DFT results

At the PBEsol ΔSCF on r2SCAN+rVV10 geometries level, an I atom (bonded to Si of the surface; one of 2 alike) of reacted SiI4 (split into I2Si (on Si) and 2 × I (on Si)) on bare Si(100) slab with p(2×2) dimer buckling (coverage 0.85 per nm²) (remark: not checked against measurements; other products may be lower) shows a core-level I 3d5/2 binding-energy shift (relative to I bonded to Si in gaseous SiI4) of -2.05 eV.
At the r2SCAN ΔSCF on r2SCAN+rVV10 geometries level, an I atom (in H2ISi; bonded to Si; accepting an H bond from O) of the adsorbed product of the step O-H* + SiH2I2 → O-SiH2I* + HI on hydroxylated α-Al2O3(0001), with 15.3 bridging OH per nm² (coverage 0.73 per nm²) (remark: not checked against measurements; the product may have lower forms) shows a core-level I 3d5/2 binding-energy shift (relative to I bonded to Si in gaseous SiH2I2) of -2.35 eV, an initial-state part of the I 3d5/2 shift (relative to I bonded to Si in gaseous SiH2I2) of -1.50 eV and a final-state (screening) part of the I 3d5/2 shift (relative to I bonded to Si in gaseous SiH2I2) of -0.85 eV.
At the r2SCAN ΔSCF on r2SCAN+rVV10 geometries level, an I atom (bonded to 3 Ir of the surface) of reacted HfI4 (split into HfI3 (on Ir) and I (on Ir)) on pristine Ir(111) (coverage 0.98 per nm²) (remark: not checked against measurements; other products may be lower) shows a core-level I 3d5/2 binding-energy shift (relative to I bonded to Hf in gaseous HfI4, after adding the adsorbate-free surface's work function) of -0.92 eV, an initial-state part of the I 3d5/2 shift (relative to I bonded to Hf in gaseous HfI4, after adding the adsorbate-free surface's work function) of 1.98 eV and a final-state (screening) part of the I 3d5/2 shift (relative to I bonded to Hf in gaseous HfI4, after adding the adsorbate-free surface's work function) of -2.90 eV.
At the PBEsol ΔSCF on r2SCAN+rVV10 geometries level, an I atom (bonded to 3 Ru of the surface) of reacted HI (split into I (on Ru) and H (on Ru)) on Ru(0001), with a quarter layer of O in hcp hollows (2×2) (coverage 0.99 per nm²) (remark: not checked against measurements; other products may be lower) shows a core-level I 3d5/2 binding-energy shift (relative to I bonded to H in gaseous HI, after adding the adsorbate-free surface's work function) of -2.46 eV.
According to PBEsol ΔSCF on r2SCAN+rVV10 geometries, an I atom (in H2ISi; bonded to Si) of the adsorbed product of the step N-H* + SiH2I2 → N-SiH2I* + HI on β-Si3N4(0001) with 6.0 NH2 and 6.0 NH per nm² (coverage 0.67 per nm²) (remark: not checked against measurements; the product may have lower forms) has a core-level I 3d5/2 binding-energy shift (relative to I bonded to Si in gaseous SiH2I2) of -2.18 eV.
According to r2SCAN ΔSCF on r2SCAN+rVV10 geometries, an I atom (bonded to Hf) of intact adsorbed HfI4 on hydroxylated monoclinic HfO₂ (1̄11) facet with 2.3 terminal OH and 2.3 μ-OH groups per nm² (coverage 0.76 per nm²) (remark: not checked against measurements; at best metastable, as a reacted form is lower; a bond of the surface opens) has a core-level I 3d5/2 binding-energy shift (relative to I bonded to Hf in gaseous HfI4) of -1.53 eV, an initial-state part of the I 3d5/2 shift (relative to I bonded to Hf in gaseous HfI4) of -0.63 eV and a final-state (screening) part of the I 3d5/2 shift (relative to I bonded to Hf in gaseous HfI4) of -0.90 eV.
At the PBEsol ΔSCF on r2SCAN+rVV10 geometries level, an I atom (bonded to Si, and to Ga of the surface) of intact adsorbed SiH2I2 on bare a-InGaZnO₄ (coverage 0.86 per nm²) (remark: not checked against measurements; one small patch, and a learned potential made the glass; at best metastable, as a reacted form is lower) shows a core-level I 3d5/2 binding-energy shift (relative to I bonded to Si in gaseous SiH2I2) of -1.16 eV.
At the RPBE ΔSCF on r2SCAN+rVV10 geometries level, an I atom (bonded to Hf, and to Mo of the surface) of intact adsorbed HfI4 on pristine Mo(110) (coverage 0.89 per nm²) (remark: not checked against measurements; partly dissociated, with a bond stretched by over 18%) shows a core-level I 3d5/2 binding-energy shift (relative to I bonded to Hf in gaseous HfI4, after adding the adsorbate-free surface's work function) of -1.76 eV.